Simulation summary

[GGA-PBEsol] Ti3MgC (Pm-3m): lowest Γ-point phonon frequency excluding acoustic modes (imaginary reported as negative) = 216.3 cm^-1
[r²SCAN] AuCd-type MoIr, -2% biaxial strain in the (001) plane: lowest Γ-point phonon frequency excluding acoustic modes (imaginary reported as negative) = 117.6 cm^-1
[GGA-PBEsol] SrScZn4 (Pmmm): lowest Γ-point phonon frequency excluding acoustic modes (imaginary reported as negative) = 85.17 cm^-1
[PET-MAD-S 1.6 (machine-learned potential)] Rb2PdF2I2 (Pmm2): lowest Γ-point phonon frequency excluding acoustic modes (imaginary reported as negative) = 31.93 cm^-1
[MACE-MPA-0 (machine-learned potential)] LaPdPt4 (Cmmm), on the lattice of LaPdNi4: lowest Γ-point phonon frequency excluding acoustic modes (imaginary reported as negative) = -77.41 cm^-1
[PET-OMat-S (machine-learned potential)] W4GaGeC2 (P-6m2): lowest Γ-point phonon frequency excluding acoustic modes (imaginary reported as negative) = 48.99 cm^-1
[GGA-PBEsol] Ba2CdS3 (Immm): lowest Γ-point phonon frequency excluding acoustic modes (imaginary reported as negative) = -100.3 cm^-1, relative permittivity ε_r (electronic contribution, averaged over directions) = 6.282, mean long-wavelength refractive index = 2.506
[DFT-LDA] Au5Sn (R32): lowest Γ-point phonon frequency excluding acoustic modes (imaginary reported as negative) = 49.23 cm^-1